First-principles data

According to r²SCAN+rVV10, La3Y4Te8 [C2/m] has a ρλ along the worst axis of 25.1 ×10⁻¹⁶ Ω m². At the r2SCAN meta-GGA level, Li3Cd2RuO6 [C2/m] shows an electron effective mass along b of 1.1 m0 and an electron effective mass along [100] of 3.6 m0. At the HSE06 hybrid DFT level, CaGe(BO3)2 [C2/c] shows a calculated minimum direct band gap of 6.66 eV and a calculated band-gap energy (incl. SOC) of 6.49 eV. According to r2SCAN meta-GGA, La4Ag3Sn [I4/mmm] has a calculated band-gap energy (incl. SOC) of 0.00 eV. At the r2SCAN meta-GGA level, BaMgCuAs2 [I-4m2] (remark: metallic, and in good metals electrons carry most of the heat) shows a ratio of bulk to shear moduli (K/G) of 2.21, a P-wave velocity VP of 3.92 km/s, a shear sound velocity of 2.08 km/s, an average sound velocity of 2.33 km/s, a ΘD of 244 K and a glass limit of κ_lat of 0.56 W/(m K). At the r²SCAN + spin-orbit coupling level, AuAlS2 [Pccm] shows a spin splitting ΔEVB of 0.00 meV, a valence-band linear Rashba/Dresselhaus spin-splitting coefficient of 0.00 eV Å, a spin splitting of the conduction band of 0.00 meV and a spin-splitting coefficient α for conduction electrons of 0.00 eV Å. At the r2SCAN meta-GGA level, DyPtAs [P63/mmc] shows a free-carrier plasma frequency of 2.99 eV, an RMS Fermi velocity of 5.57 ×10⁵ m/s, a resistivity–mean free path product (ρλ) of 32.5 ×10⁻¹⁶ Ω m², a minimum plasma frequency of 2.68 eV, a maximum plasma frequency of 3.52 eV and a resistivity scaling figure of merit ρλ for the best axis of 20.7 ×10⁻¹⁶ Ω m². According to HSE06 hybrid DFT, Ra2CaTe3 [P-3m1] has a calculated bandgap of 2.33 eV. According to r2SCAN meta-GGA, NdNiSb2 [P4/nmm] has an average partial charge on neodymium by Bader partitioning of 1.54 e, an average partial charge on nickel by Bader partitioning of -0.34 e and an average partial charge on antimony by Bader partitioning of -0.60 e. According to r2SCAN meta-GGA, magnesium phosphate-III has a phosphorus 3p occupation number per atom of 1.0, a mean energy of the filled phosphorus 3p states measured from the valence band edge of -4.94 eV, an oxygen 2p occupation number per atom of 5.2 and a mean energy of the filled oxygen 2p states measured from the valence band edge of -2.65 eV. According to r2SCAN meta-GGA, CaRu2Zn3 [P6/mmm] has an atomic volume of 16.6 A^3/atom. According to r2SCAN meta-GGA, Co4RuAl5 [P4/mmm] has a shortest Co–Al bond length of 2.46 angstrom and a shortest Ru–Al bond length of 2.53 angstrom. According to r2SCAN meta-GGA, Ir2CuAl4 [R-3m] has an elastic constant C11 of 306 GPa, an elastic constant C12 of 136 GPa, an elastic constant C13 of 102 GPa, an elastic constant C33 of 280 GPa, an elastic constant C44 of 64.6 GPa and an elastic constant C14 of -1.8 GPa. According to r2SCAN meta-GGA, Ni5RuPt6 [Immm] has an average partial charge on nickel by Bader partitioning of 0.42 e, an average partial charge on ruthenium by Bader partitioning of 0.42 e and an average partial charge on platinum by Bader partitioning of -0.42 e. According to r2SCAN meta-GGA, Bi2CdGeO6 [Pbcn] has a shortest Ge–O bond length of 1.75 angstrom, a shortest Bi–O bond length of 2.15 angstrom and a shortest Cd–O bond length of 2.22 angstrom. At the r2SCAN meta-GGA level, Nb2Ni9Ga [P4/mmm] shows an E_form of -0.25 eV per atom.